Computed values

Pt3In7 in Im-3m, neutral Pt interstitial, 40-atom cell, In-rich
functional: MS2
remark: doubtful: it includes the strain energy of another functional's geometry
defect formation energy: 2.41 eV

glaserite-type K3NaSe2O8 in P-3m1
functional: HSE03
calculated VBM–CBM gap: 5.65 eV

Mg3Zn2O5 in R-3m
functional: r2SCAN+D3(BJ)
calculated largest Eg near the Fermi energy: 3.640 eV
calculated energy gap between occupied and unoccupied states: 3.640 eV

monoclinic ordered Al0.125In0.875P0.375As0.25Sb0.375 in Pm
functional: GGA-PBEsol
cell volume per atom: 28.7 Å³ per atom

tetragonal ordered In0.75Ga0.25Te in I-42m, (100) slab, 8.3 Å thick layer
functional: GGA-PBEsol
ionisation energy: 4.96 eV

orthorhombic WTe2
functional: LDA
remark: doubtful: it includes the strain energy of another functional's geometry
E_f: -0.11 eV atom⁻¹
measured: formation enthalpy -38 kJ/mol, or -0.131 eV/atom (single crystal, 298.15 K, fluorine combustion calorimetry)

tetragonal YCo2B2 in I4/mmm, (101) slab, 13.3 Å thick layer
functional: GGA-PBEsol
mean density of states in a window of roughly ±0.2 eV centred on EF: 0.469 states/eV per atom

InGaO3 in Cm
functional: GGA-PBE
remark: doubtful: it includes the strain energy of another functional's geometry
E_f: -1.57 eV atom⁻¹